DFT results

Within r2SCAN, a Ga atom (bonded to 5 O; to 4 O without the defect; 3.27 Å from the defect) at interstitial H (charge -1; as a hydroxyl; nearest metals Ga at 2.6 Å, In at 2.7 Å, Ga at 2.8 Å, Ga at 2.9 Å and Ga at 3.2 Å) in amorphous InGaO_x (In/Ga = 1/5) (remark: not checked against measurements; a learned potential made the glass; metals trap two of the electrons, and in HSE06 such forms are almost never as stable as charge +1; includes a lasting rearrangement of the glass; without the cell's charged background, about 0.2 eV higher per unit of positive charge; with the core hole its sign may differ) is found to have a ΔEB(Ga 1s, initial state) with respect to the pristine-film Ga average of -0.02 eV and a defect-induced initial-state shift in the Ga 1s binding energy of the same atom of -0.20 eV.

A Ga atom (bonded to 4 O; 1.89 Å from the defect) at an O vacancy (charge +2; the missing O was bonded to 1 In, 1 Ga and 1 Zn; nearest metals Zn at 1.7 Å, Ga at 1.9 Å, In at 2.3 Å, Ga at 3.5 Å and Ga at 3.8 Å) in amorphous In-Ga-Zn-O (In:Ga:Zn = 2:3:1) was studied in r2SCAN (remark: not checked against measurements; a learned potential made the glass; without the cell's charged background, about 0.2 eV higher per unit of positive charge; with the core hole its sign may differ), where its ΔEB(Ga 1s, initial state) with respect to the pristine-film Ga average equals -0.21 eV and its defect-induced initial-state shift in the Ga 1s binding energy of the same atom equals 0.46 eV.

A Ga atom (bonded to 4 O; 3.84 Å from the defect) at an O vacancy (charge +2; the missing O was bonded to 1 Ga and 3 Zn; nearest metals Ga at 2.1 Å, Zn at 2.2 Å, Zn at 2.3 Å, Zn at 2.4 Å and Zn at 3.7 Å) in amorphous GaZnO_x (Ga/Zn = 1/1) was studied in r2SCAN (remark: not checked against measurements; a learned potential made the glass; without the cell's charged background, about 0.2 eV higher per unit of positive charge; with the core hole its sign may differ), where its ΔEB(Ga 1s, initial state) with respect to the pristine-film Ga average equals 0.22 eV and its defect-induced initial-state shift in the Ga 1s binding energy of the same atom equals 0.50 eV.

A Ga atom (bonded to 4 O; to 5 O without the defect; 3.11 Å from the defect) at interstitial H (charge -1; as a hydroxyl; nearest metals Ga at 2.4 Å, Ga at 2.5 Å, Ga at 2.6 Å, Ga at 3.1 Å and Ga at 3.2 Å) in amorphous GaZnO_x (Ga/Zn = 5/1) was studied in r2SCAN (remark: not checked against measurements; a learned potential made the glass; metals trap two of the electrons; includes a lasting rearrangement of the glass; without the cell's charged background, about 0.2 eV higher per unit of positive charge; with the core hole its sign may differ), where its ΔEB(Ga 1s, initial state) with respect to the pristine-film Ga average equals 0.46 eV and its defect-induced initial-state shift in the Ga 1s binding energy of the same atom equals 0.22 eV.

A Ga atom (bonded to 4 O; 3.52 Å from the defect) at an O vacancy holding one H (charge +1; as H on metal; the missing O was bonded to 2 Ga and 2 Zn; nearest metals Ga at 2.2 Å, Zn at 2.4 Å, Ga at 2.4 Å, Zn at 2.6 Å and Ga at 3.5 Å) in amorphous GaZnO_x (Ga/Zn = 2/1) was studied in r2SCAN (remark: not checked against measurements; a learned potential made the glass; without the cell's charged background, about 0.2 eV higher per unit of positive charge; with the core hole its sign may differ), where its ΔEB(Ga 1s, initial state) with respect to the pristine-film Ga average equals -0.05 eV and its defect-induced initial-state shift in the Ga 1s binding energy of the same atom equals 0.12 eV.

A Ga atom (bonded to 5 O; 3.42 Å from the defect) at interstitial H (charge -1; as a hydroxyl; nearest metals Ga at 2.4 Å, Ga at 2.4 Å, Ga at 2.9 Å, Ga at 3.3 Å and Ga at 3.4 Å) in Ga2O3 (amorphous) was studied in r2SCAN (remark: not checked against measurements; a learned potential made the glass; metals trap two of the electrons; includes a lasting rearrangement of the glass; without the cell's charged background, about 0.2 eV higher per unit of positive charge; with the core hole its sign may differ), where its ΔEB(Ga 1s, initial state) with respect to the pristine-film Ga average equals -0.07 eV and its defect-induced initial-state shift in the Ga 1s binding energy of the same atom equals -0.09 eV.

A Ga atom (bonded to 4 O; 3.38 Å from the defect) at an O vacancy holding one H (charge +1; as H on metal; the missing O was bonded to 1 In and 3 Ga; nearest metals Ga at 1.9 Å, Ga at 1.9 Å, Ga at 2.2 Å, In at 2.3 Å and Ga at 3.4 Å) in amorphous InGaO_x (In/Ga = 1/2) was studied in r2SCAN (remark: not checked against measurements; a learned potential made the glass; without the cell's charged background, about 0.2 eV higher per unit of positive charge; with the core hole its sign may differ), where its ΔEB(Ga 1s, initial state) with respect to the pristine-film Ga average equals 0.70 eV and its defect-induced initial-state shift in the Ga 1s binding energy of the same atom equals 0.41 eV.